DFT results

formula, space group, functional, calculated bandgap [eV], measured
Al3Fe6Mn, No. 11, DFT (r2SCAN), 0.00, -
CaMgO2, No. 59, hybrid DFT (HSE06), 5.95, -
As4Sr3, No. 43, hybrid DFT (HSE06), 1.14, -
Ba2O4V, No. 14, hybrid DFT (HSE06), 2.57, -
AsCl5Rb2, No. 14, r2SCAN+rVV10, 3.63, -
Cl4MgNa2, No. 55, GW (G0W0@r2SCAN), 8.31, -
GeSeS, I212121, hybrid DFT (HSE06), 2.89, -
BrTe, No. 12, hybrid DFT (HSE06), 1.35, -
Al4GaSb5, No. 44, GW (G0W0@HSE06), 1.88, "Al0.8Ga0.2Sb (alloy, F-43m): band gap 1.49 eV (300 K, cast ingot, p-type 8.6e17 to 2.8e18 cm-3, optical)"
cubic perovskite CrO3Sr, -, DFT (r2SCAN), 0.00, -
GaMnNi2, No. 139, DFT (r2SCAN), 0.00, "GaMnNi2 (phase not stated): band gap 0 eV (metallic, no gap)"
O4PtV, No. 109, hybrid DFT (HSE06), 2.08, -
RbS8Sc5, No. 12, hybrid DFT (HSE06), 2.53, -
Ba5(BO3)3Br, C2221, PBE0, 6.15, -
MgO3Zr, No. 148, DFT (r2SCAN), 5.10, -
CrVS3, P21/m, DFT (r2SCAN), 0.43, -